First-principles data

Within BEEF-vdW on rev-vdW-DF2 geometries, an ordered monolayer of the thiol C18H38S (R-SH → RS* + H*, R = octadecyl, H* on a surface anion) on bare monoclinic HfO2(001) (remark: this kind of calculation missed its lab check; at one density or more, includes a rearrangement of the surface) is found to have a packing density with the lowest energy per molecule (out of 2.53 and 3.79) of 2.53 molecules/nm².
Within BEEF-vdW on rev-vdW-DF2 geometries, an ordered monolayer of the sulfonic acid C6H6O3S (R-SO3H → RSO3* + ½ H2, R = phenyl) on bare (111)-oriented copper surface (remark: this kind of calculation missed its lab check) is found to have a packing density with the lowest energy per molecule (out of 3.64, 4.55 and 5.21) of 4.55 molecules/nm².
Within r2SCAN+rVV10 on rev-vdW-DF2 geometries, an ordered monolayer of the phosphonic acid C10H6F17O3P (R-PO(OH)2 → RPO3* + H2, R = 1H,1H,2H,2H-perfluorodecyl) on bare (0001)-oriented ruthenium surface (remark: this kind of calculation missed its lab check) is found to have a packing density with the lowest energy per molecule (out of 2.27, 2.65 and 3.17) of 3.17 molecules/nm².
An ordered monolayer of the thiol C12H23F3S (R-SH → RS* + H*, R = 12,12,12-trifluorododecyl, H* on a surface anion) on clean α-Al2O3(0001) surface was studied in rev-vdW-DF2 (remark: this kind of calculation missed its lab check; at one density or more, includes a rearrangement of the surface; at one density or more, a surface atom has sunk, which raises the work function, and another form may be as low), where its packing density with the lowest energy per molecule (out of 2.56, 3.41 and 3.83) equals 3.41 molecules/nm².
Within BEEF-vdW on rev-vdW-DF2 geometries, an ordered monolayer of the phosphonic acid C6H7O3P (R-PO(OH)2 → RPO3H* + H*, R = phenyl, H* on a surface anion) on bare m-WO3(001) surface (remark: this kind of calculation missed its lab check; at one density or more, protons moved, so the layer isn't quite the equation's product) is found to have a packing density with the lowest energy per molecule (out of 1.84 and 3.69) of 1.84 molecules/nm².
Within BEEF-vdW on rev-vdW-DF2 geometries, an ordered monolayer of the amine C6H7N (R-NH2 → RNH2*, R = phenyl) on uncoated Cu2O(111) substrate (remark: this kind of calculation missed its lab check; a non-stoichiometric surface may be more stable; at one density or more, not every molecule is bonded to the surface; at one density or more, includes a rearrangement of the surface) is found to have a packing density with the lowest energy per molecule (out of 3.23 and 4.84) of 3.23 molecules/nm².
An ordered monolayer of the thiol C10H5F17S (R-SH → RS* + ½ H2, R = 1H,1H,2H,2H-perfluorodecyl) on bare (110)-oriented tungsten surface was studied in BEEF-vdW on rev-vdW-DF2 geometries (remark: this kind of calculation missed its lab check), where its packing density with the lowest energy per molecule (out of 2.36, 2.83 and 3.54) equals 2.36 molecules/nm².
An ordered monolayer of the alcohol C18H38O (R-OH → RO* + H*, R = octadecyl, H* on a surface anion) on adsorbate-free anatase TiO2(101) was studied in BEEF-vdW on rev-vdW-DF2 geometries (remark: this kind of calculation missed its lab check; at one density or more, protons moved, so the layer isn't quite the equation's product), where its packing density with the lowest energy per molecule (out of 2.58, 3.45 and 5.17) equals 3.45 molecules/nm².